{"formula": "antifluorite dirhodium phosphide", "case": "same cell size and shape as Rh2As", "xc": "r2SCAN", "remark": "doubtful", "Hill Young's modulus E_H [GPa]": 152.8}
{"formula": "cubic CoNiSi", "sg": "F-43m", "xc": "PBEsol", "remark": "doubtful", "Hill Young's modulus E_H [GPa]": 46.05, "largest single-site spin moment (m_max) [μB]": 0.973, "v_t (polycrystal) [km s⁻¹]": 1.555, "Debye temperature derived from elastic moduli [K]": 228.5}